formula  symmetry  method  remark  alloy formation enthalpy from the Pnma parent compounds CuSbS2 and AgSbS2 [meV/atom]
Cu3AgSb4S8  Pm  LDA  doubtful: it includes the strain energy of another functional's geometry  3.359